Computed values

Within rev-vdW-DF2, P in place of one Ti atom in the top plane of the Si/Ti-terminated C54-TiSi2(131) surface (axes a < b < c) (remark: metastable, as the impurity lies lower away from the site) is found to have a h_P above the clean-surface top atomic plane of -0.27 Å, a shift of P from its lattice site of 0.64 Å, a minimum P–Si interatomic distance of 2.26 Å, a minimum P–Ti interatomic distance of 2.69 Å, a Bader effective charge of P of -0.99 e and a maximum displacement of the host atoms of 0.41 Å.
substitutional P at the Al site 4.4 Å below the Al/Ir-terminated IrAl(110) surface was studied in rev-vdW-DF2, where its h_P above the clean-surface top atomic plane equals -4.36 Å, its shift of P from its lattice site equals 0.04 Å, its minimum P–Ir interatomic distance equals 2.42 Å, its Bader effective charge of P equals 0.18 e and its maximum displacement of the host atoms equals 0.10 Å.
P in place of one Zr atom 4.6 Å below the Si-terminated ZrSi2(021) surface (axes c < a < b, P relaxes off the site) was studied in rev-vdW-DF2 (remark: metastable, as a structure with a displaced host atom lies lower), where its h_P above the clean-surface top atomic plane equals -4.07 Å, its shift of P from its lattice site equals 0.84 Å, its minimum P–Si interatomic distance equals 2.39 Å, its Bader effective charge of P equals -0.91 e and its maximum displacement of the host atoms equals 0.23 Å.
P in place of one N atom 0.8 Å below the N-terminated ε-TaN(10-11) surface was studied in rev-vdW-DF2, where its h_P above the clean-surface top atomic plane equals -0.17 Å, its shift of P from its lattice site equals 0.67 Å, its minimum P–Ta interatomic distance equals 2.41 Å, its minimum P–N interatomic distance equals 2.77 Å, its Bader effective charge of P equals -1.13 e and its maximum displacement of the host atoms equals 0.24 Å.
P substituting for one Co atom at a depth of 4.1 Å in Al/Co-terminated CoAl(110) was studied in rev-vdW-DF2, where its h_P above the clean-surface top atomic plane equals -3.79 Å, its shift of P from its lattice site equals 0.38 Å, its minimum P–Al interatomic distance equals 2.40 Å, its minimum P–Co interatomic distance equals 2.53 Å, its Bader effective charge of P equals -1.63 e and its maximum displacement of the host atoms equals 0.32 Å.
Al-terminated Al3Ti(110) with one Al atom in the surface plane replaced by P was studied in rev-vdW-DF2, where its h_P above the clean-surface top atomic plane equals -0.28 Å, its shift of P from its lattice site equals 0.28 Å, its minimum P–Al interatomic distance equals 2.43 Å, its minimum P–Ti interatomic distance equals 2.63 Å, its Bader effective charge of P equals -1.76 e and its maximum displacement of the host atoms equals 0.09 Å.
substitutional P at the Al site 4.2 Å below the Al/Ni-terminated NiAl(110) surface was studied in rev-vdW-DF2, where its h_P above the clean-surface top atomic plane equals -4.19 Å, its shift of P from its lattice site equals 0.02 Å, its minimum P–Ni interatomic distance equals 2.35 Å, its Bader effective charge of P equals -0.43 e and its maximum displacement of the host atoms equals 0.15 Å.
Within rev-vdW-DF2, substitutional P at a lattice site 1.9 Å below the ferromagnetic Co(0001) surface is found to have a h_P above the clean-surface top atomic plane of -1.99 Å, a shift of P from its lattice site of 0.04 Å, a minimum P–Co interatomic distance of 2.43 Å, a Bader effective charge of P of -0.42 e, a change in the slab's magnetic moment of -2.9 μB and a maximum displacement of the host atoms of 0.02 Å.